Computed values

formula; space group; theory; remark; result
Zn2MnWO6; R3; r2SCAN+U shifted to the HSE06 gap; -; "refractive index at long wavelengths 2.23; electronic permittivity 4.98; refractive index at 589 nm 2.35; birefringence at long wavelengths 0.050; birefringence at 589 nm 0.058; Abbe number 12"
TiRhCuAl; F-43m; r²SCAN; metallic, and in good metals electrons carry most of the heat; "electronic thermal conductivity by Wiedemann Franz at 300 K 15 W/(m K); bulk over shear modulus 2.94; longitudinal sound speed 5.99 km/s; transverse sound speed 2.89 km/s; mean sound speed 3.25 km/s; Debye temperature 404 K; minimum lattice thermal conductivity 1.1 W/(m K)"
LaY2Pt4; Immm; r²SCAN; -; "field gradient Vzz (La) 7.02 ×10²¹ V/m²; field gradient's asymmetry (La) 0.11; quadrupole coupling size (La) 35.0 MHz; highest NQR line (La) 7.48 MHz; field gradient Vzz (Y) -2.69 ×10²¹ V/m²; field gradient's asymmetry (Y) 0.31"
LiTlHg2S4; I-42m; r2SCAN+rVV10; -; "hole mass (in the ab plane) 0.74 m_e; hole mass (along c) 0.90 m_e"
Tl2UBr6; P-1; r2SCAN+rVV10; -; site moments (U) 1.95 μB
NiPt3Al4; R3; r²SCAN; -; "colour CIELAB (L*) 73; colour CIELAB (a*) 3; colour CIELAB (b*) -4; colour CIELAB (C*) 5"
monoclinic K2SnBr6; -; r2SCAN+rVV10 shifted to the HSE06 gap; -; "onset of direct absorption at 1 per μm 3.06 eV; theoretical onset above band gap 0.24 eV; onset of direct absorption at 10 per μm 3.39 eV; direct absorption at 589 nm 0.00 per μm; efficiency of an ideal solar cell 0.5 μm thick by direct absorption 3.8 %"
Ti2GaN; P63/mmc; r²SCAN; -; mean interband ε2 from 800 to 2500 nm 29